Calculated properties

compound  space group  system  theory  result
monoclinic V3WTa2C6  C2/m  neutral Ta_V (site 2 of 2), 24 atoms per supercell  DFT (r2SCAN)  density of states within about 0.4 eV of the Fermi level 0.402 states/eV per atom
monoclinic CuNi8Co4 (100) surface  C2/m  t_film = 7.7 Å  DFT (PBEsol)  net moment 0.94 μB per atom